First-principles data

Q: What does PBEsol (partly with r2SCAN force constants) + T-matrix give for substitutional O on the P site in GaP (charge +1) (remark: not checked against measurements; the defect's scattering is probably a little low; a charged defect's resonance can depend on the cell's size; rough, as an atom is too loosely held to be harmonic)?
A: The lowest phonon scattering resonance frequency (sharp or broad) from phase-shift analysis is 1.3 THz.

Task: estimate the r2SCAN result for a Ga atom (bonded to 4 O; 3.24 Å from the defect) at an O vacancy holding one H (charge -1; as H on metal; the missing O was bonded to 3 Ga; nearest metals Ga at 1.6 Å, Ga at 1.9 Å, Ga at 2.1 Å, Ga at 3.2 Å and Ga at 3.4 Å) in amorphous Ga2O3 (remark: such values missed their lab check; a learned potential made the glass; metals trap two of the electrons).
Answer: ⁷¹Ga NMR quadrupolar coupling parameter C_Q -16.4 MHz and electric field gradient asymmetry parameter 0.46

Task: estimate the PBEsol on r2SCAN+rVV10 geometries result for Ti-site co-substituted BaTiO3 perovskite (1 In + 1 Nb, 8-f.u. cell) (lowest arrangement found, stress-free, space group Cm, pseudocubic axes a ≤ b ≤ c) (remark: this method missed its lab check).
Answer: electronic dielectric constant along a 5.64, ε_∞ along b 5.64 and c-axis electronic dielectric constant 5.42

Task: estimate the RPBE//rev-vdW-DF2 result for the reaction HCOOH* → CHOH* + O* on Ir(111) precovered with 2.9 CH2CHCH2 per nm² (1.03 nm² cell) (remark: any barrier to entering the layer is left out).
Answer: apparent activation energy relative to the gas-phase reactant 1.65 eV

Task: estimate the RPBE//r2SCAN+rVV10 result for the reaction GaBr* + 2 F* → Ga vacancy + GaF2Br(g) at a top Ga atom (originally bonded to 6 F) on sixfold-coordinated site on GaF3(01-12) (2.01 nm² cell) (remark: not checked against measurements).
Answer: ΔE_des of the etch product 1.72 eV

Task: estimate the PBEsol on r2SCAN geometries result for interstitial O (1.8 Å into the amorphous Ta2O5 from the electrode's outer plane; nearest its centre are O at 0.0 Å, Ti at 1.8 Å and Ti at 1.9 Å) in a stack of amorphous Ta2O5 sandwiched between TiN(001) electrodes with 5.2 additional O atoms/nm² (remark: atoms' shifts narrowly missed their lab check; one small model of the interface; includes a wider rearrangement of the stack).
Answer: change in initial-state Ti 2p binding energy caused by the defect at one atom 1.8 Å from its centre 0.59 eV, change in initial-state Ti 2p binding energy caused by the defect at one atom 1.9 Å from its centre 0.16 eV, change in initial-state Ta 4f binding energy caused by the defect at one atom 2.2 Å from its centre 0.03 eV, change in initial-state O 1s binding energy caused by the defect at one atom 2.3 Å from its centre 0.17 eV, defect-induced initial-state O 1s binding-energy shift for one atom 2.5 Å from the defect center (lower-valued of 2 site types at that distance) -0.42 eV and initial-state ΔBE(O 1s) due to the defect (single atom, higher ΔBE of 2 site types 2.5 Å from defect center) 0.10 eV

Task: estimate the HSE06 result for self-trapped holes (a peroxide at charge +2) in amorphous In-Ga-Zn oxide (In:Ga:Zn = 2:3:1) (on atoms within a few Å of an O site at the top of the valence band, originally bonded to Ga at 1.90 Å, Zn at 1.96 Å, In at 2.09 Å) (remark: a learned potential made the glass; not checked against measurements, and a related check on crystals missed; a single hole may be bound too weakly; one site in one model).
Answer: transition level ε(1+/2+) measured down from the CBM 1.06 eV and transition level ε(1+/2+) measured from the VBM 1.78 eV

Task: estimate the r2SCAN+rVV10 on rescaled PBEsol geometries result for adsorbed atomic Br on the (100) surface of Cu in Fm-3m, cubic (unreconstructed, with the step along [011], on the vicinal (9 -1 1) surface with terraces 11.4 Å wide, one Br per 7.6 Å of step) (remark: this method missed its lab check; the binding is too near zero to tell its sign).
Answer: energy gain on moving from the preferred terrace site to the preferred step site (positive if more stable at the step) 0.03 eV, change in step formation energy per unit length when Br moves from a terrace site to a step site -4 meV/Å, log10 enrichment factor of the preferred step site over the preferred terrace site from dilute-limit Boltzmann statistics at 25 °C 0.5, log10 enrichment factor of the preferred step site over the preferred terrace site from dilute-limit Boltzmann statistics at 200 °C 0.3 and log10 enrichment factor of the preferred step site over the preferred terrace site from dilute-limit Boltzmann statistics at 400 °C 0.2

Task: estimate the r2SCAN on HSE06 geometries result for substitutional Os on the Hf site in monoclinic HfO2 (charge -1, spin 1/2, about C1 symmetry, nucleus: Os with 6 O at 2.01 to 2.21 Å, part of the defect and with the most spin).
Answer: local spin population from Voronoi analysis 0.802 electrons

Task: estimate the rev-vdW-DF2//r2SCAN+rVV10 result for the reaction BCl3(g) → BCl2* + Cl* (dissociative adsorption) at two bonded surface atoms (bare Ge and bare Ge) on Ge(110) with H termination away from the reaction site (1.36 nm² cell) (remark: r2SCAN+rVV10 missed its lab check on barriers; a barrierless path may exist).
Answer: E_a from the adsorbed state 0.07 eV, energy of the transition state above the separated reactants -0.25 eV, barrier for the reverse reaction 0.83 eV and overall activation energy, largest rise from any state to a later one 0.07 eV

Q: What does HSE06 at r2SCAN's lattice give for a pair made of substitutional Cl on the O site and substitutional C on the Al site in sapphire (Al2O3) (charge 0, C1 symmetry)?
A: The ⟨d(C–O)⟩ over 2 O neighbors of the defect C is 1.381 Å.

Q: What does r2SCAN+rVV10 give for a freestanding (001)-oriented monoclinic HfO2 (P21/c) thin film with a thickness of 6 cation layers (2×1 cell, bare, doped with 1 La for Hf and 1 F for O per 53 Å² cell, dopants in the middle layers) (remark: not checked against measurements)?
A: The nearest La–F separation is 2.31 Å and the change in bond vectors far from the dopant atoms (mean) is 0.05 Å.

Task: estimate the r2SCAN-D4/SMD//B3LYP-D4 result for Zn-O bond cleavage in Zn(OH)(H2O)2-OGa(OH)2(H2O) (a cluster model for In, Ga, Zn or Sn oxides such as IGZO or ITO) by aqueous HF (3 further explicit waters, etchant at 1 mol/L, a path on which the metal first binds the new group) (remark: this method missed its lab check; the metal has fewer neighbors than in many solids, so may react far more easily than its film; the metal may hold too few waters; ωB97M-V's barriers on metals are below measured ones; forms with a further bridge, which can be much lower, were left out).
Answer: largest free energy barrier at 25 °C measured from the reactants or any preceding minimum 31.6 kJ/mol and per-bond log10 TST rate (rate in s⁻¹) for 1 M etchant at T = 25 °C 7.3

Task: estimate the RPBE//r2SCAN+rVV10 result for ZrN (100) surface, bare before adsorption, with 7.2 × 10¹⁴ I atoms/cm² adsorbed (0.84 nm² cell).
Answer: surface work function 4.79 eV and modification-induced work function change, ΔΦ 2.66 eV

Task: estimate the r2SCAN result for an ordered alloy with Mn on 1 of 8 In sites in InP in F-43m, cubic (neutral In7MnP8 cell of symmetry F-43m, in tension along [111], other stresses relaxed) (remark: on a k-mesh that may miss the band edges).
Answer: calculated band gap at 0% tensile strain (highest occupied to lowest unoccupied level, zero if the solute adds carriers) 0.00 eV, calculated band gap at 1% tensile strain (highest occupied to lowest unoccupied level, zero if the solute adds carriers) 0.00 eV, calculated band gap at 2.5% tensile strain (highest occupied to lowest unoccupied level, zero if the solute adds carriers) 0.00 eV, calculated band gap at 5% tensile strain (highest occupied to lowest unoccupied level, zero if the solute adds carriers) 0.00 eV, calculated band gap at 7.5% tensile strain (highest occupied to lowest unoccupied level, zero if the solute adds carriers) 0.00 eV and calculated band gap at 10% tensile strain (highest occupied to lowest unoccupied level, zero if the solute adds carriers) 0.00 eV

Q: What does RPBE//rev-vdW-DF2 give for the reaction HfHCp(NH)Cl* → HfHCpCl* + NH* on Hf/N-terminated HfN(100) (remark: this method puts whole depositions too far uphill)?
A: The reaction energy with each species adsorbed separately is 1.33 eV.

Q: What does r2SCAN-D4/SMD//B3LYP-D4 with no outer waters give for the aqueous conversion of [Zr(C2H3O2)2(H2O)4]²⁺ (dodecahedral, singlet, ligand bound by 4 carboxyl O) to [Zr(C2H3O2)2(H2O)5]²⁺ (tricapped trigonal prismatic, singlet, ligand bound by 4 carboxyl O) (balanced by liquid water; ligand, in any protonation state: acetate) (remark: not checked against measurements)?
A: The standard free energy change ΔG° at 25 °C is 12.7 kJ/mol.

Task: estimate the r2SCAN+rVV10 result for the etch step (*Si)(*SiH)SiBr2 + Br(g) → (*SiH)SiBr3 + *Si• (Br• breaking the Si-Si back bond; once the site has reacted with 1 HBr) on mono-H-terminated Si(110), one H per top-layer Si (1.25 nm² cell) (remark: not checked against measurements; without the halogen atom's spin-orbit coupling).
Answer: reaction energy from the separated reactants to the product -2.78 eV

Task: estimate the G0W0@ωB97X-D3(BJ)//ωB97X-D3(BJ) result for gaseous Ru(acac)(cod) (name: (acetylacetonato)(1,5-cyclooctadiene)ruthenium) (remark: not checked against measurements).
Answer: ionisation energy of occupied level 13, counted from the highest, degenerate levels grouped 10.9 eV, ionisation energy of occupied level 14, counted from the highest, degenerate levels grouped 10.9 eV, ionisation energy of occupied level 15, counted from the highest, degenerate levels grouped 11.2 eV, ionisation energy of occupied level 16, counted from the highest, degenerate levels grouped 12.0 eV, ionisation energy of occupied level 17, counted from the highest, degenerate levels grouped 12.2 eV and ionisation energy of occupied level 18, counted from the highest, degenerate levels grouped 12.3 eV

Q: What does r2SCAN give for interstitial H near the GeO2/Ge(001) interface (0.3 Å into the amorphous GeO2 from interface 2, bonded to 1 O at charge +1, bonded to 1 Ge at charge -1, Fermi level at the VBM of Ge, against H2 molecules) (remark: one site in one model; its rebonding leaves an atom further out short of a bond; not checked against measurements)?
A: The ΔH_f (q = 0) is 1.05 eV and the ΔH_f (q = -1) is 1.21 eV.

Task: estimate the TASK on r2SCAN+rVV10 geometries result for a TiN(001)/P4mm-PbZr0.5Ti0.5O3(001)/TiN(001) capacitor under short-circuit boundary conditions (16 cation planes thick, ending in (Zr,Ti)O2 below and PbO above, ordered alloy, rock-salt TiN strained to fit the film, abrupt single-domain model, polarized toward the top interface) (remark: not checked against measurements; the electrode is strained by up to 5.5%; sensitive to spin).
Answer: out-of-plane electric field E_z inside the film (negative if antiparallel to P) 0.1 MV/cm

Q: What does PBEsol ΔSCF on HSE06 geometries give for a Si atom (bonded to 4 Si at 2.31 to 2.35 Å; 2.8 Å from the defect's centre; 5.1 Å into the Si from the interface) at interstitial H (charge +1; 5.4 Å into the Si from the interface) in a stack of Si4O5N2-on-silicon system with (001) substrate orientation (remark: atoms' shifts narrowly missed their lab check; one small model of the interface; the frozen core made Si's shifts 12% too large in test molecules)?
A: The Si 2p CLS vs. the average BE inside defect-free Si is 0.22 eV, the ΔE_init(Si 2p) relative to the mean binding energy inside the defect-free Si is 0.21 eV and the contribution of final-state effects to ΔE_B(Si 2p), measured from the mean E_B inside the Si without the defect is 0.01 eV.

Q: What does LAK on r2SCAN+rVV10 geometries give for γ-InSe (R3m) doped with As on 6.25% of the Se sites (1.1×10²¹ cm⁻³) (bulk layered crystal, periodic array of neutral dopants, site beside 3 In (in its layer's lower half, along z), at the undoped r2SCAN+rVV10 lattice, site symmetry 3m, no spin-orbit coupling) (remark: the same calculation in HSE06 missed its lab check; another form is close in energy, and other methods may prefer it)?
A: The calculated change in E_g with doping (host-like valence edge to host-like conduction edge) is -0.155 eV.

Q: What does HSE06 on r2SCAN geometries give for a Ga atom (bonded to 4 O at 1.78 to 1.94 Å) in a-InGaZnO (In:Ga:Zn = 1:4:1) (defect-free, quenched sample 6) (remark: such values missed their lab check; a learned potential made the glass)?
A: The ⁷¹Ga NMR quadrupolar coupling parameter C_Q is 25.0 MHz.

Task: estimate the rev-vdW-DF2 on r2SCAN+rVV10 geometries result for C/1H-MoS2 (one C atom, pristine free-standing monolayer) (remark: r2SCAN+rVV10 missed the one such barrier measured; bonds of the sheet break open; a trap on the path costs more to leave; only between two bound sites, not for getting free; partly strain, at r2SCAN+rVV10's lattice constant).
Answer: barrier to cross the sheet from the site where it first adsorbs 0.53 eV

Q: What does r2SCAN+rVV10//rev-vdW-DF2 give for SiCl4* dissociation to SiCl3* + Cl* over Si-precovered, Si-terminated NiSi2(111) (13.0 adatoms/nm²) (1.15 nm² cell) (remark: the same calculation in rev-vdW-DF2 missed its lab check on clean surfaces' barriers; the surface itself rearranges; the saddle is mainly another motion than the bond's breaking)?
A: The reverse activation energy relative to the separately adsorbed products is 1.65 eV.

Q: What does RPBE//r2SCAN+rVV10 give for the reaction Mg-O-H* + GaMe3 → Mg-O-GaMe2* + CH4 (next cycle's ligand exchange; following O-H* + MgCp2 → O-Mg(C5H5)* + CpH and then O-Mg(C5H5)* + H2O → O-Mg(OH)* + CpH; the grafted Mg is bonded to two O and one OH of the surface) on OH-terminated α-cristobalite SiO2(101) with 4.9 OH nm⁻² as single silanols (1.63 nm² cell) (remark: not checked against measurements; the starting surface has a lower form)?
A: The adsorption energy E_ads of the reactant (negative = exothermic) is -0.43 eV, the reaction energy after byproduct desorption, relative to the separated reactants is -0.65 eV, the reaction energy ΔE from non-interacting reactants to adsorbed products, desorption not included is -0.58 eV and the E_des of the gas-phase product is -0.06 eV.

Q: What does r2SCAN+rVV10 give for the reaction N-H* + ZrCl4 → N-ZrCl3* + HCl (first ligand exchange) on AlN(10-10), with one NH2 on each top Al and one H on each top N (0.93 nm² cell) (remark: other bonds change too)?
A: The length of the new zirconium–nitrogen bond in the reaction product is 1.96 Å.

Task: estimate the r2SCAN with HSE06 band edges result for substitutional Cr on the Zr site in zircon-type ZrSiO4 (remark: a further charge may be stable; this method missed its lab check).
Answer: lowest stable defect charge state -2 e

Q: What does r2SCAN give for an O vacancy defect in rhombohedral AlLaO3 in R-3c, rhombohedral (net spin 0 μB at charge +2 and 1 μB at charge +1) (remark: such values missed their lab check)?
A: The ΔE_rel at q = +2, initial geometry q = +1 is 1.15 eV, the Huang–Rhys factor for lattice relaxation after the charge-state change +1 → +2, evaluated in charge state +2 is 30, the effective vibrational quantum ħΩ at charge +2 along the generalized coordinate Q between charge states +2 and +1 is 31 meV, the ΔE_rel at q = +1, initial geometry q = +2 is 1.16 eV, the Huang–Rhys factor for lattice relaxation after the charge-state change +2 → +1, evaluated in charge state +1 is 30 and the effective vibrational quantum ħΩ at charge +1 along the generalized coordinate Q between charge states +2 and +1 is 32 meV.

Task: estimate the r2SCAN ΔSCF on r2SCAN+rVV10 geometries result for an N atom (bonded to 2 C and Sn, and to Zr of the surface; one of 2 alike) of intact adsorbed Sn(NMe2)4 on hydroxylated monoclinic ZrO2(-111), with 4.5 bridging OH per nm² (coverage 0.75 per nm²) (remark: not checked against measurements; a bond of the surface opens).
Answer: N 1s core-level shift relative to N bonded to 2 C and Sn in gas-phase Sn(NMe2)4 -0.47 eV, N 1s BE shift (initial-state only, vs. N bound to 2 C and Sn in TDMASn gas) 0.85 eV and core-hole screening contribution to the nitrogen 1s shift relative to N bonded to 2 C and Sn in gaseous Sn(NMe2)4 -1.32 eV

Q: What does PBEsol give for phosphorus segregated at the Rh(111)∥Ti(0001) coincidence interface (one solute atom per 1.00 nm², matched at 16:13 surface cells, rotated by 13.9°, Ti strained by 1.6% and 1.6%) (remark: the same calculation in r2SCAN missed its lab check; an idealized interface, with no sites tried inside the Ti; the conductor would break within itself first)?
A: The ΔW_sep per solute atom (Rice-Wang), solute on the Ti fracture surface, negative for embrittlement is -0.76 eV.